DFT results

Task: estimate the r2SCAN+D3(BJ)-ATM result for the (10-10) surface of Zr2Sn [P63/mmc] (8.7 Å film).
Answer: calculated band gap 0.00 eV

Task: estimate the r2SCAN meta-GGA result for the chalcopyrite zinc tin nitride(110) surface (6.7 Å thick).
Answer: calculated band gap 0.84 eV

Task: estimate the DFT-LDA result for Sn₂TeSe₆ [C2/m].
Answer: calculated band gap 0.16 eV

Q: What does HISS give for the Ti₂Fe₃Pt₄(001) surface [C2/m] (23.0 Å thick)?
A: The calculated band gap is 0.00 eV.